Relaxed structures from a DFT study of a Si vacancy near the interface of Al2O3 on Si(001)

They can include metastable forms and reference structures, such as a clean host or a free molecule. Learned potentials proposed many of the starting structures, and made any amorphous part.

A periodic cell (Al108H8O186Si207, charge -1, net moment 1 μB), relaxed in HSE06:
509
Lattice="10.8885 10.8885 0 -10.8885 10.8885 0 0.0498 0.3116 31.9149" pbc="T T T"
O -1.182 12.577 0.008
O 1.435 4.212 0.074
O -6.91 7.04 0.129
O 4.021 7.074 0.143
H 2.874 12.981 0.062
O 1.294 14.996 0.21
Si 0.232 5.276 0.543
Si 5.105 5.915 0.548
Si -4.867 10.394 0.532
Si 5.959 10.453 0.515
Si 5.035 16.745 0.549
Si -2.526 2.58 0.555
Si -2.567 13.445 0.612
Si 0.14 16.116 0.649
Si -0.198 0.455 0.691
Si 2.557 3.169 0.72
Si -7.886 8.212 0.735
Si 3.019 8.228 0.731
Si -3.187 8.7 0.673
Si 7.7 8.812 0.653
Si -0.268 11.351 0.787
Si 2.284 13.947 1.034
Si 1.376 6.928 1.821
Si 6.759 7.036 1.842
Si 6.847 12.241 1.848
Si 1.334 17.822 1.833
Si -1.336 4.158 1.887
Si -4.143 6.913 1.85
Si -1.451 9.662 1.916
Si 9.474 9.72 1.892
Si 1.428 1.54 1.983
Si 4.133 4.307 1.982
Si -6.591 9.636 1.999
Si 4.228 9.72 2.001
Si -3.924 12.119 1.958
Si -1.429 15.02 2.024
Si 4.014 15.165 2
Si 1.042 12.464 2.405
Si -5.315 13.701 3.148
Si -2.712 5.566 3.176
Si 0.023 8.284 3.167
Si -8.029 11.034 3.239
Si 5.473 13.713 3.173
Si -2.746 16.566 3.169
Si 0.02 19.222 3.185
Si 0.004 2.854 3.333
Si 2.729 5.635 3.306
Si 2.732 11.043 3.298
Si 2.641 16.512 3.338
Si -5.363 8.234 3.38
Si 5.492 8.322 3.372
Si 8.191 11.046 3.356
Si -2.464 11.057 3.542
Si -0.481 13.75 3.828
Si -3.999 15.123 4.526
Si -4.059 4.197 4.552
Si 1.397 4.236 4.642
Si -1.343 6.936 4.557
Si -3.962 9.621 4.647
Si 1.372 9.623 4.591
Si -9.463 9.683 4.552
Si -6.694 12.42 4.586
Si 4.101 12.423 4.615
Si -1.343 17.88 4.576
Si -1.328 1.507 4.692
Si -6.816 6.932 4.677
Si 4.111 6.953 4.668
Si 6.857 9.668 4.708
Si 1.273 15.139 4.694
Si -2.347 13.834 5.646
Si -0.106 11.043 5.751
Si -5.312 11.051 5.937
Si -5.371 16.448 5.939
Si 0.081 0.135 5.964
Si -2.708 2.889 5.988
Si 2.8 2.865 5.951
Si -5.419 5.543 5.953
Si 0.025 5.6 5.964
Si -2.656 8.258 6.007
Si 2.742 8.309 5.989
Si 8.234 8.316 6.015
Si -8.107 8.371 5.982
Si 5.461 11.061 5.995
Si 2.709 13.765 5.973
Si 0.05 16.603 6.021
Si -3.799 12.436 7.12
Si 1.306 12.335 7.221
Si 1.438 1.503 7.319
Si -1.324 4.239 7.333
Si -4.046 6.901 7.323
Si 1.411 6.934 7.339
Si 6.849 6.937 7.325
Si -6.711 9.72 7.315
Si -1.252 9.659 7.27
Si 4.094 9.682 7.336
Si 9.611 9.687 7.34
Si -6.716 15.105 7.301
Si 4.104 15.103 7.318
Si -1.302 15.176 7.295
Si 6.835 12.411 7.355
Si 1.436 17.927 7.366
Si -2.6 11.037 8.615
Si -5.259 13.756 8.553
Si 0.042 13.757 8.631
Si 0.052 2.861 8.673
Si -2.675 5.584 8.706
Si 2.808 5.57 8.669
Si -5.382 8.312 8.668
Si 0.067 8.321 8.676
Si 5.484 8.316 8.675
Si -8.087 11.042 8.686
Si 2.704 11.042 8.653
Si 8.238 11.047 8.686
Si 5.464 13.776 8.694
Si -2.663 16.493 8.686
Si 2.788 16.497 8.678
Si 0.072 19.255 8.723
Si -6.665 12.418 9.945
Si 1.43 4.223 10.013
Si 4.149 6.939 10.049
Si -1.306 6.983 10.024
Si -3.983 9.688 9.984
Si 6.876 9.669 10.024
Si -1.296 12.401 10.041
Si 4.096 12.39 10
Si -4.01 15.117 10.022
Si 1.411 15.114 9.996
Si -1.301 17.879 10.031
Si -1.301 1.513 10.074
Si -4.038 4.227 10.054
Si -6.732 6.953 10.052
Si -9.457 9.707 10.085
Si 1.399 9.673 10.063
Si 0.067 5.615 11.344
Si -5.329 11.07 11.325
Si 5.518 11.07 11.336
Si -8.074 13.733 11.329
Si 0.063 16.502 11.343
Si -2.699 2.864 11.424
Si -5.337 5.621 11.428
Si -8.104 8.305 11.407
Si -2.653 8.335 11.406
Si 2.774 8.298 11.396
Si 8.23 8.326 11.422
Si 0.043 11.036 11.445
Si -2.686 13.748 11.405
Si 2.753 13.743 11.366
Si -5.329 16.493 11.408
Si 0.056 0.157 11.464
Si -6.673 9.7 12.643
Si -1.327 4.297 12.682
Si 4.197 9.686 12.652
Si -6.702 15.072 12.67
Si 4.174 15.073 12.672
Si -1.33 15.181 12.68
Si 1.398 6.937 12.759
Si -3.962 6.978 12.827
Si -1.348 9.692 12.826
Si 9.544 9.691 12.829
Si -9.435 12.421 12.774
Si -4.034 12.381 12.805
Si 1.417 12.411 12.79
Si 6.836 12.376 12.808
Si 1.399 17.825 12.758
Si -3.965 17.85 12.828
Si -0.015 2.95 14.026
Si 2.842 5.523 13.986
Si -7.999 10.999 14.039
Si 2.876 10.997 14.041
Si -0.034 13.834 14.04
Si 2.839 16.413 13.993
Si 0.007 8.283 14.143
Si -5.339 8.431 14.083
Si 5.544 8.42 14.081
Si -5.414 13.759 14.146
Si 5.466 13.763 14.149
Si 0.009 19.168 14.144
Si -2.586 5.581 14.203
Si 8.165 11.045 14.249
Si -2.588 16.461 14.205
Si -2.72 11.046 14.253
Si -6.713 6.974 15.242
Si 4.174 6.967 15.246
Si 1.46 4.197 15.343
Si -9.419 9.671 15.334
Si 1.464 9.67 15.342
Si 1.455 15.082 15.345
Si -1.368 1.662 15.49
Si -4.029 4.205 15.508
Si -6.767 12.375 15.54
Si 4.115 12.374 15.538
Si -1.375 12.549 15.505
Si -4.028 15.088 15.513
Si -1.27 6.951 15.664
Si -4.1 9.696 15.695
Si 6.788 9.691 15.689
Si -1.271 17.836 15.663
Si -10.399 11.494 16.372
Si 0.485 11.493 16.381
Si -8.716 13.181 16.547
Si 2.168 13.179 16.549
Si -5.167 5.911 16.626
Si 5.721 5.905 16.629
Si 2.694 8.133 16.601
Si 2.694 19.023 16.6
Si 0.536 5.809 16.744
Si 0.534 16.696 16.745
Si -2.895 8.115 17.011
Si -2.916 13.619 17.034
Si 7.977 13.623 17.026
Si -2.896 19 17.009
O 1.588 7.019 17.136
Si -5.275 11.331 17.077
Si 5.615 11.331 17.069
O 1.588 17.907 17.131
O -4.019 6.926 17.268
O -4.021 17.811 17.266
O -3.905 12.277 17.501
O 6.987 12.278 17.49
H 4.951 5.347 17.758
O -7.297 8.713 17.797
O 3.596 8.71 17.795
H -10.707 11.203 17.803
H 0.178 11.204 17.813
H 4.949 16.241 17.752
O 2.178 2.363 18.212
O 0.45 5.053 18.198
O 2.177 13.251 18.214
O 0.448 15.942 18.201
O -2.357 8.762 18.384
O 8.528 8.759 18.383
O -2.591 3.346 18.462
O -2.593 14.236 18.468
O -5.679 11.276 18.715
O 5.214 11.278 18.708
Al 1.063 3.632 19.24
Al 1.065 14.518 19.241
O -9.406 10.04 19.297
O 1.488 10.037 19.297
Al -9.275 11.748 19.272
Al 1.613 11.746 19.275
Al -3.856 11.781 19.4
Al 7.036 11.783 19.39
Al -7.159 8.267 19.453
Al 3.731 8.265 19.452
O 2.496 4.668 19.615
O -5.462 7.606 19.625
O 5.428 7.603 19.627
O -2.099 11.497 19.607
O 8.792 11.496 19.599
O 2.498 15.557 19.609
O 0.349 2.056 19.681
O 0.35 12.942 19.686
Al 1.157 6.049 19.751
O -5.488 15.59 19.836
O 5.404 15.593 19.83
Al 1.157 16.935 19.751
O -2.969 5.607 19.865
Al -2.237 9.632 19.928
Al 8.649 9.634 19.923
O -2.973 16.496 19.867
O 2.245 7.477 20
O 2.242 18.366 19.998
Al -3.238 3.771 20.137
Al -4.631 6.148 20.058
O -0.198 7.206 20.1
Al -3.242 14.659 20.14
Al -4.635 17.033 20.066
O -0.201 18.09 20.1
O -3.975 10.164 20.301
O 6.914 10.169 20.298
O -4.301 13.187 20.31
O 6.591 13.187 20.305
Al 0.856 8.782 20.363
Al -6.438 11.111 20.399
Al 4.454 11.111 20.39
Al 0.853 19.669 20.361
O -7.984 11.953 20.49
O 2.907 11.951 20.488
Al -1.048 1.595 20.626
Al 3.899 4.426 20.596
O 0.266 4.68 20.566
Al -1.049 12.485 20.631
Al 3.902 15.314 20.588
O 0.275 15.562 20.571
Al -1.765 6.625 20.709
O -6.6 9.416 20.679
O 4.292 9.417 20.673
Al -1.772 17.52 20.705
O -0.722 9.622 20.817
O -0.727 20.504 20.816
Al -4.864 8.728 20.962
Al 6.026 8.731 20.958
O -2.81 8.102 21.085
O -2.818 18.992 21.084
O -1.814 3.123 21.158
O -1.816 14.016 21.159
O -6.752 13.919 21.644
O 4.141 13.918 21.634
O -4.769 6.597 21.805
O 6.117 6.593 21.811
O -5.647 11.619 21.911
O 5.236 11.621 21.907
O -0.27 0.92 22.039
O 3.413 5.494 22.026
O -0.271 11.813 22.048
O 3.413 16.378 22.021
Al -0.441 4.429 22.144
O 1.374 9.196 22.125
Al -8.082 12.794 22.051
Al 2.825 12.782 22.055
Al -5.029 13.385 22.065
Al 5.861 13.387 22.059
O -3.951 14.937 22.062
O 6.938 14.937 22.057
Al -0.452 15.33 22.141
O 1.371 20.084 22.123
O -1.797 5.683 22.234
O -1.802 16.579 22.233
O 1.529 3.12 22.374
O 1.543 13.994 22.385
Al -0.248 10.028 22.527
Al -0.251 20.914 22.522
O -4.673 9.138 22.73
O 6.212 9.135 22.728
Al 4.661 6.463 22.771
Al 4.663 17.348 22.764
Al -2.68 8.439 22.89
Al 8.199 8.436 22.891
Al -4.217 10.929 22.909
Al 6.664 10.928 22.906
O -3.517 12.555 22.908
O 7.366 12.555 22.909
Al -2.557 3.116 22.967
Al 2.178 4.639 22.99
Al -2.557 14.005 22.969
Al 2.175 15.527 22.985
Al -3.659 5.568 23.103
O 0.723 5.599 23.064
Al -3.664 16.456 23.11
O 0.722 16.489 23.056
O -0.893 8.293 23.188
O -0.898 19.183 23.194
O -6.904 7.958 23.263
O 3.981 7.964 23.267
O -2.535 10.212 23.253
O 8.342 10.208 23.255
O -8.72 11.779 23.324
O 2.181 11.767 23.327
O -0.812 3.156 23.436
Al -8.463 8.756 23.416
Al 2.421 8.76 23.427
O -0.809 14.057 23.43
Al 0.428 1.791 23.512
Al 0.443 12.7 23.499
Al 0.018 6.986 23.958
O -3.236 7.146 23.961
O -5.585 13.617 23.979
O 5.289 13.616 23.971
O 5.491 16.447 23.998
O -5.4 16.45 24.005
Al 0.012 17.868 23.959
O -3.236 18.033 23.967
O -0.152 21.711 24.243
O -2.916 4.348 24.308
Al -5.909 9.178 24.276
Al 4.977 9.172 24.283
O -0.136 10.809 24.252
O -2.919 15.233 24.314
O 2.991 4.13 24.447
O -5.154 10.825 24.494
O 5.719 10.823 24.488
O 2.983 15.036 24.452
O 1.463 7.837 24.595
O 1.464 18.721 24.585
O 3.191 9.746 24.74
O -7.684 9.761 24.704
Al -6.134 15.084 24.719
Al 4.749 15.086 24.713
Al -1.755 10.481 24.844
Al 9.126 10.473 24.84
Al -8.729 11.327 25.082
Al 2.134 11.328 25.092
Al -5.794 12.309 25.1
Al 5.076 12.307 25.09
O 1.056 2.046 25.295
O 1.048 12.946 25.282
O -0.619 6.154 25.374
O -0.618 17.016 25.37
Al -2.006 5.063 25.599
O -5.186 8.289 25.649
O 5.712 8.288 25.648
Al -2.008 15.933 25.611
Al -3.495 7.678 25.651
Al 7.402 7.673 25.66
O -2.347 9.045 25.692
O 8.556 9.037 25.702
O -7.429 12.452 25.688
O 3.446 12.457 25.684
Al 2.335 3.141 25.861
Al 2.33 14.029 25.859
Al 2.006 8.449 26.218
O -2.353 11.488 26.191
O 8.535 11.477 26.189
Al 1.987 19.314 26.213
O -3.159 6.097 26.444
O -9.442 10.214 26.44
O 1.447 10.236 26.473
O -6.386 15.224 26.494
O 4.498 15.226 26.487
O -3.148 16.982 26.456
O 1.857 4.892 26.6
O -5.005 12.899 26.582
O 5.872 12.89 26.569
O 1.847 15.773 26.622
O -1.013 4.22 26.818
O 3.475 7.431 26.766
O -1.021 15.098 26.846
O 3.463 18.323 26.765
Al 0.285 5.754 26.939
Al 0.27 16.623 26.947
Al 3.41 5.698 27.075
Al 3.408 16.588 27.069
O 0.811 7.531 27.215
Al -3.527 12.258 27.211
Al 7.351 12.25 27.192
O 0.783 18.402 27.193
Al -5.692 8.113 27.43
Al 5.195 8.107 27.424
Al -2.667 9.758 27.352
Al 8.226 9.753 27.36
O -3.636 8.282 27.666
O 7.255 8.278 27.669
Al -6.148 13.747 27.702
Al 4.732 13.745 27.688
O -8.125 13.759 27.729
O 2.756 13.76 27.723
Al -10.469 10.854 27.755
Al 0.417 10.863 27.797
O -0.96 9.732 27.927
O -0.951 20.612 27.947
Al -1.212 2.975 28
Al -1.213 13.867 28.056
Al -3.264 6.586 28.17
O -3.833 10.877 28.23
O 7.055 10.881 28.231
O -2.922 13.523 28.224
O 7.966 13.534 28.175
Al -3.268 17.467 28.184
O -0.268 1.515 28.333
O -5.227 6.54 28.267
O 5.661 6.537 28.265
O -6.185 9.419 28.404
O 4.7 9.425 28.38
O -0.261 12.414 28.393
O -1.443 6.887 28.534
Al -0.26 8.156 28.495
Al -0.26 19.024 28.493
O -1.464 17.784 28.585
O 0.517 5.229 28.692
O 0.503 16.134 28.715
Al 1.913 4.193 28.826
O 3.33 5.269 28.847
O -6.447 12.234 28.8
O 4.434 12.245 28.791
Al 1.907 15.098 28.808
O 3.33 16.165 28.838
O -9.085 10.94 28.944
O 1.795 10.97 28.99
Al -8.176 12.428 28.962
Al 2.709 12.452 28.979
O -5.278 14.662 28.976
O 5.615 14.664 28.951
Al 5.452 10.751 29.14
Al -5.42 10.744 29.16
O -2.92 5.225 29.293
O -2.926 16.1 29.304
Al 5.011 5.399 29.429
Al 5.007 16.282 29.42
Al 7.296 14.525 29.535
Al -1.068 5.407 29.628
Al -3.603 14.519 29.582
O -0.983 3.511 29.681
O -0.978 14.412 29.73
Al -1.081 16.3 29.676
O 1.647 2.704 29.867
O 0.475 8.703 29.903
O 1.678 13.64 29.886
O 0.547 19.494 29.884
Al -0.028 2.082 30.185
Al 0.005 13.013 30.265
Al -9.491 9.947 30.394
Al 1.381 9.997 30.447
O -5.159 10.911 30.873
O 5.688 10.929 30.853
O -10.482 11.336 31.044
O 5.486 16.409 31.047
O -5.357 16.465 31.039
O -0.581 6 31.174
H -2.717 8.632 31.204
H 8.167 8.753 31.183
O 0.495 11.42 31.179
O -3.378 14.061 31.211
O 7.543 14.05 31.154
O -0.657 16.834 31.266
O -8.293 9.579 31.521
O 2.63 9.555 31.482
H -7.5 13.729 31.541
O -1.102 1.994 31.887
